DFT results

Within optB86b-vdW on r2SCAN geometries, vacancy-mediated migration of Ga in tungsten silicide (WSi2) (I4/mmm) (replacing silicon, with a silicon-site vacancy as its partner) (remark: not checked against measurements; may not be converged with the cell's size) is found to have a vacancy–solute binding energy, positive for attraction of -0.13 eV.

Within ωB97M-V//ωB97X-D3(BJ), gaseous Ti(vinyl)(NMe2)3 (name: tris(dimethylamido)(vinyl)titanium) (remark: not checked against measurements) is found to have a vertical ionization energy of 7.90 eV, an adiabatic ionisation potential (AIP) for forming the rearranged cation of 7.07 eV, an electron affinity (adiabatic) of 0.62 eV and an anion vertical electron detachment energy (VEDE) of 1.17 eV.

N on O's site next to Zn on Sn's site in rutile SnO2 (P42/mnm) (charge -2, spin 1/2, about C2v symmetry, nucleus: O with 3 Sn at 2.03 to 2.08 Å, 3.23 Å from the atom with the most spin, mean of 2 alike) was studied in r2SCAN on HSE06 geometries, where its C_Q(¹⁷O) equals 6.08 MHz and its N↑ − N↓ in the atom's Voronoi cell equals -0.003 electrons.

The V_C–N complex in columbium carbide (NbC) (Fm-3m) (nitrogen absorbed from gaseous N2 at a site bordered by 6 Nb, counting the cost of creating the vacancy by moving one C to its elemental phase) was studied in PBEsol on rescaled r2SCAN geometries (remark: not checked against measurements; the defect's cell may have distorted, which slightly raises its energy), where its dissolution energy neglecting zero-point vibrations equals -1.08 eV and its solution energy E_sol with r²SCAN ZPE equals -1.08 eV.

the reactant complex of the gas-phase oxygen transfer IrCl(CO)2 + N2O → IrOCl(CO)2 + N2 (singlet) was studied in PW6B95-D3(BJ)//ωB97X-D3(BJ) (remark: not checked against measurements; strong spin-orbit coupling is left out), where its H(298 K) − ΣH(free reactants, 298 K) equals -42.4 kJ mol⁻¹.

Within optB88-vdW//rev-vdW-DF2, bond scission in Mo(NH2)(HI)I2* to give Mo(NH2)I2* and HI* on a β-Mo2N(001) slab terminated by Mo and N atoms (remark: the same calculation in rev-vdW-DF2 missed its lab check; close to its periodic image, so may depend on the cell's size) is found to have an energy barrier for the surface reaction from the adsorbed initial state of 0.28 eV.

The etch step (*N)2SiF2 + HCl(g) → (*N)SiClF2 + *NH (HCl breaking the Si-N back bond; once the site has reacted with 1 HF; the site also has a dative bond to *NH2) on (0001) surface of β-Si3N4 with 6.0 NH2 nm⁻² and 6.0 NH nm⁻² (1.50 nm² surface cell) was studied in ωB97M-V//r2SCAN+rVV10 (remark: not checked against measurements; other bonds change too), where its energy of reaction at the most stable site found, referenced to the separated reactants equals -1.06 eV.

the gas-phase ion-pair formation e⁻ + ScCp2H → ScCp2⁺ + H⁻ + e⁻ was studied in ωB97M-V//ωB97X-D3(BJ) (remark: not checked against measurements), where its thermochemical onset at 0 K equals 7.28 eV.

Within LAK on r2SCAN geometries, an O atom (bonded to 2 In, 1 Ga and 1 Zn; to 1 In, 1 Ga and 1 Zn without the defect; 3.36 Å from the defect) at an O vacancy (charge +2; the missing O was bonded to 2 Ga and 2 Zn; nearest metals Ga at 1.9 Å, Zn at 2.4 Å, Ga at 2.4 Å, Zn at 2.5 Å and Zn at 3.6 Å) in amorphous In-Ga-Zn oxide (In:Ga:Zn = 2:1:3) (remark: such values missed their lab check; a learned potential made the glass; includes a lasting rearrangement of the glass; the sign means little, as η is near 1) is found to have a C_Q(¹⁷O) of 2.84 MHz.

Sn_i in fluorite calcium difluoride (lowest-energy state along the hop path) was studied in r2SCAN (remark: depends on the cell's size; a rival form or path lies close; not checked against measurements), where its charge-state +2 relaxation volume, Fermi level pinned to the valence band edge equals 30.0 Å^3 and its relaxation volume for q = +2, E_F at the CBM equals 51.5 Å^3.

a 4-atom Pd cluster on monolayer MoTe2 (lowest form found, unreacted with the surface) was studied in r2SCAN+rVV10 (remark: this method missed its lab check; rests on an intact structure that is metastable against reacting with the surface; this method wrongly makes the bulk metal magnetic), where its formation energy per metal atom (reference: bulk metal) equals 1.42 eV.

a shorted ferroelectric capacitor with P4mm PbZr0.5Ti0.5O3(001) meeting the terminal Ir plane of IrAl(001) at both interfaces (17 cation planes thick, ending in (Zr,Ti)O2, ordered alloy, CsCl-type IrAl strained to fit the film, abrupt single-domain model, at the interface that the polarization points away from) was studied in r2SCAN+rVV10 (remark: not checked against measurements; the electrode is strained by up to 5.7%), where its surface density of contacts between the film's O and the electrode's Ir equals 12.6 per nm², its closest O(film)···Ir(electrode) contact equals 2.07 angstrom, its mean contact distance d(O_film–Ir_electrode) equals 2.07 angstrom, its surface density of contacts between the film's Zr and the electrode's Ir equals 12.6 per nm², its closest Zr(film)···Ir(electrode) contact equals 3.03 angstrom and its mean contact distance d(Zr_film–Ir_electrode) equals 3.03 angstrom.

Within rev-vdW-DF2, the band of the C-O stretch of O bonded to C and two Mo (the 2nd highest in wavenumber of 3 such; one mode per cell) at the reacting site after the step Ru(dmbd)(CO)3 → Ru(dmbd)(CO)2* + CO* (dmbd = 2,3-dimethylbutadiene) on bare Mo(110) (1.1 nm² cell) (remark: not checked against measurements; the product may have lower forms) is found to have a per-cell infrared absorption intensity for light polarized normal to the surface of 3.9 km/mol.

Within harmonic transition-state theory on rev-vdW-DF2, RhCl(CO)2* dissociation to Rh(CO)2* + Cl* on H/Rh(211) with 11.2 H atoms/nm² (surface cell area 1.07 nm²) (remark: this method missed its lab check on clean surfaces' barriers; the barrier may be too high, as the path starts above the reactants' lowest state; may be too fast, as any rise to the separated fragments isn't counted) is found to have a log₁₀ of the forward rate constant k_f (s⁻¹) at 200 °C of 7.9, a log₁₀ of the forward rate constant k_f (s⁻¹) at 300 °C of 8.8 and a log₁₀ of the forward rate constant k_f (s⁻¹) at 400 °C of 9.4.

SiH3CH3 adsorbed on Si-terminated MnP-type RhSi(011) (axes b < a < c) precovered with 4.4 PF3 per nm² (1.58 nm² cell) was studied in rev-vdW-DF2, where its C–H bond length in the adsorbate equals 1.10 angstrom, its C–Si bond length in the adsorbate equals 1.88 angstrom and its longest Si-H bond length in the adsorbate equals 1.50 angstrom.

Within r2SCAN on r2SCAN+rVV10 geometries, an N atom (bonded to 2 C and Hf; N-C 1.45 Å, N-Hf 2.00 Å) of intact adsorbed HfCp(NMe2)3 on Si(100)-(2×1):F with F–Si–Si–F dimers (adsorbate coverage of 0.85 per nm²) (remark: partly dissociated, with a bond stretched by over 18%; at best metastable, as a reacted form is lower) is found to have a Q_Bader of N (ground state) of -1.24 e, a Bader charge of N with the core hole (hole charge included) of -1.18 e and an increase in the adsorbate's Bader electron population with the core hole (an overestimate of the charge transfer) of 0.11.

Within HISS, Ge_Y in cubic yttrium sesquioxide (6-coordinate Y site, mean Y–O bond length 2.28 Å, spin-only moments 0 μB (charge -1) and 1 μB (charge -2), charge -1 in a higher-lying local minimum) (remark: from an extrapolated curve; such values missed their lab check) is found to have a relaxation energy in charge state -2, from the equilibrium geometry of charge state -1 of 1.74 eV.

one F atom replacing one O atom in amorphous In-Zn oxide (In:Zn atomic ratio 2:1) (on a fourfold-coordinated O site with In (2.11, 2.14, 2.16 Å) and Zn (2.39 Å) neighbors in the pristine host) was studied in HSE06 (relaxed in HSE06) (remark: a learned potential made the glass; not checked against measurements; one site in one model), where its Fermi level, counted upwards from the conduction band minimum, at which the ion takes two electrons and parts into a neutral O vacancy and a distant ion (charge +1) equals 1.31 eV.

Within HSE06, the Al_Si-B_C complex in 3C-carborundum (lowest-energy configuration for each charge state) (remark: the pair may not be bound; not checked against measurements) is found to have a Fermi level above E_V at which the stable charge state changes between -1 and -2, for a hydrostatic volume change of -1.5% of 2.063 eV, a Fermi level above E_V at which the stable charge state changes between -1 and -2, for a hydrostatic volume change of +1.5% of 2.032 eV, a defect level (-1/-2) above E_v with -2% biaxial strain in the (001) plane, in the energetically preferred orientation of 2.009 eV, a defect level (-1/-2) above E_v with +2% biaxial strain in the (001) plane, in the energetically preferred orientation of 1.881 eV, a thermodynamic transition level (-1/-2) relative to the valence band maximum, uniaxial stress along [110] giving -1% strain, energetically preferred orientation of 2.016 eV and a thermodynamic transition level (-1/-2) relative to the valence band maximum, uniaxial stress along [110] giving +1% strain, energetically preferred orientation of 2.023 eV.

Within PBEsol ΔSCF on r2SCAN geometries, a Zr atom (bonded to 5 O at 2.05 to 2.18 Å and 1 N at 2.72 Å; 2.4 Å from the defect's centre; 2.7 Å into the amorphous ZrO2 from the electrode's outer plane) at an O vacancy (1.9 Å into the amorphous ZrO2 from the electrode's outer plane) in a stack of TiN(001)–amorphous ZrO2–TiN(001) junction with O added at an areal density of 5.2 nm⁻² (remark: atoms' shifts narrowly missed their lab check; one small model of the interface; a lower structure may be missing; a final state screened by an electron from the metal, up to 1 eV under the poorly screened one) is found to have a Zr 3d binding energy shift with respect to the same atom without the defect of -0.36 eV, a Zr 3d binding-energy shift excluding final-state screening, vs. the same atom with no defect of 0.21 eV and a core-hole screening contribution to the Zr 3d shift with respect to the same atom in the absence of the defect of -0.57 eV.

Within optB88-vdW on rev-vdW-DF2 geometries, an ordered monolayer of the phosphonic acid C8H19O3P (R-PO(OH)2 → RPO3* + H2, R = octyl) on clean Ir(111) single-crystal surface (3.93 × 10¹⁴ molecules/cm², 1 per cell) (remark: not checked against measurements; noisy by about 0.05 eV) is found to have a work function Φ of the uncoated substrate of 5.77 eV.

Within B3LYP-D4/C-PCM with no outer waters, [La(C2O4)2(H2O)4]⁻ in aqueous solution (dodecahedral, singlet, ligand bound by 4 carboxyl O; ligand, in any protonation state: oxalate) is found to have a maximum harmonic vibrational wavenumber of 3845 cm^-1.

The reaction Y-O + NH3 → Y-NH2 + H-O of one molecule with one Y-O bond in vitreous Y2Si2O7 (one representative site: d(Y–O) = 2.3 Å, attacked Y neighbors 7 O, leaving O neighbors 1 Si + 3 Y, ∠Y–O–X = 98°, 105°, 129° from this bond) was studied in r2SCAN on r2SCAN+rVV10 geometries (remark: not checked against measurements; a learned potential made the glass; the search is unsure in glasses with a metal), where its energy of the unreacted molecule adjacent to the bond vs. the isolated molecule and guest-free glass equals 0.17 eV.

Within r2SCAN, an O atom (bonded to 3 In; to 4 In without the defect; 2.45 Å from the defect) at interstitial H (charge +1; as a hydroxyl; nearest metals In at 2.6 Å, In at 2.6 Å, In at 2.6 Å, Ga at 2.7 Å and In at 2.8 Å) in amorphous InGaZnO_x (In/Ga/Zn molar ratio 3/1/1) (remark: not checked against measurements; a learned potential made the glass; includes a lasting rearrangement of the glass; without the cell's charged background, about 0.2 eV higher per unit of positive charge; with the core hole its sign may differ) is found to have an O 1s binding energy shift in the initial-state approximation, relative to the O mean in the pristine film of 0.03 eV and an initial-state oxygen 1s core-electron binding energy minus that of the same atom without the defect of -0.38 eV.

antipolar orthorhombic Pbca HfO2 with an yttrium cation fraction of 12.5% and a compensating oxygen-vacancy concentration of 3.12% of O sites (Hf28Y4O62 SQS supercell, one configuration, matched to the polar phase's (111) plane at +2% biaxial strain, own lowest-energy orientation) was studied in r2SCAN+rVV10, where its unit-cell volume per cation site equals 34.41 Å^3 and its in-plane film stress, averaged over the two in-plane directions (tensile > 0) equals 5.4 GPa.

Within rev-vdW-DF2, the bond scission of adsorbed NH2N that gives NH2* and N* on platinum (111) is found to have a N–N separation in the transition state of the bond undergoing scission of 2.29 angstrom, a magnitude of the TS imaginary frequency with the slab atoms held fixed of 306 cm^-1, a total net Bader charge of the adsorbed species in the TS geometry of -0.55 e and a zero-point energy contribution to the forward activation barrier of -0.08 eV.

The recoil ejection of O from the surface of fluorinated bixbyite In2O3(111), with 3.4 bridging F per nm² (kick along the outward normal to the O atom, which has 4 O-In bonds to the surface and lies 1.83 Å below the highest atom, 1.78 nm² cell at 0 K) was studied in r2SCAN, where its mean length of its O-In bonds to the surface before the kick equals 2.24 angstrom, its pre-kick Bader charge of the kicked O equals -1.26 e and its pre-recoil average Bader net charge of the indium atoms bonded to it equals 1.91 e.

Within LC-ωPBE-D3(BJ)/SMD//B3LYP-D4, the aqueous cleavage of the Si-O bond of Si(OSi(OH)3)F2-OSi(OH)3 (a cluster model of SiO2) by acid hydrolysis with H3O⁺ (3 further explicit waters, etchant at 1 mol/L, associative path) (remark: this method missed its lab check; probably too high, as the hydronium must stay beside the bond) is found to have a G(reactant complex) − G(separated reactants) at 25 °C of 26.5 kJ mol⁻¹, a Gibbs free energy of the first transition state (Si-O bond formation) relative to the separated reactants at 25 °C of 60.9 kJ mol⁻¹, a ΔG(INT1, adduct) at 25 °C relative to separated reactants of 57.0 kJ mol⁻¹, a ΔG‡(TS2, H transfer) measured from the separated reactants at 25 °C of 77.8 kJ mol⁻¹, a relative Gibbs energy of the adduct INT2 (25 °C, separated reactants as zero) of 74.4 kJ mol⁻¹ and a TS3 free energy referenced to the free reactants (H transfer, 25 °C) of 75.6 kJ mol⁻¹.

Within r2SCAN, an O atom (bonded to 4 In; 3.80 Å from the defect) at two interstitial H from a split H2 (charge 0; as one H on metal and a hydroxyl; the metals nearest to either H are In at 1.9 Å, In at 2.0 Å, In at 2.5 Å, In at 2.6 Å and In at 2.7 Å) in amorphous InGaZnO_x (In/Ga/Zn molar ratio 10/1/1) (remark: not checked against measurements; a learned potential made the glass; with the core hole its sign may differ) is found to have an O 1s binding energy shift in the initial-state approximation, relative to the O mean in the pristine film of -0.11 eV and an initial-state oxygen 1s core-electron binding energy minus that of the same atom without the defect of 0.14 eV.

Within LDA, (Sc, Nb) co-doped BaZrO3 perovskite (1 Sc and 1 Nb on Zr sites per 8 f.u.) (most stable configuration found, fully relaxed, C2/m symmetry, pseudocubic a ≤ b ≤ c) (remark: the same calculation in r2SCAN+rVV10 missed its lab check) is found to have an ω_soft (E ∥ a) of 115 cm^-1, a frequency of the soft mode polarized along b of 106 cm^-1, a c-axis soft-mode frequency of 106 cm^-1, a soft-mode share of the a-axis lattice permittivity of 0.36, a fractional soft-mode contribution to ε_ion along b of 0.30 and a Δε_soft/ε_ion along c of 0.30.

Within r2SCAN, a Zn atom (bonded to 4 O; 3.18 Å from the defect) at an O vacancy holding one H (charge -1; as H on metal; the missing O was bonded to 1 Ga and 3 Zn; nearest metals Ga at 1.8 Å, Zn at 2.1 Å, Zn at 2.2 Å, Zn at 2.8 Å and Zn at 3.2 Å) in amorphous GaZnO_x (Ga/Zn = 1/2) (remark: not checked against measurements; a learned potential made the glass; metals trap two of the electrons, and in HSE06 such forms are almost never as stable as charge +1; without the cell's charged background, about 0.2 eV higher per unit of positive charge; with the core hole its sign may differ) is found to have a Zn 1s binding energy shift in the initial-state approximation, relative to the Zn mean in the pristine film of -0.10 eV and an initial-state zinc 1s core-electron binding energy minus that of the same atom without the defect of -0.06 eV.

Within HSE06, Hf on In's site next to Zn on Ga's site in InGaZnO4 (P2/m) (Ga and Zn ordered in rows, charge +1, spin 1/2, on the In site with 6 O at a mean 2.19 Å, about Cs symmetry, nucleus: O with 1 Ga at 1.94 Å and 2 Zn at 2.05 Å, with the most spin) is found to have an oxygen-17 hyperfine interaction tensor eigenvalue closest to zero of 69.3 MHz, a principal component of A(¹⁷O) with the second-largest magnitude of 69.6 MHz, a ¹⁷O principal hyperfine coupling constant (largest in magnitude) of -305 MHz and a core-polarisation term of the isotropic ¹⁷O HFCC of 107 MHz.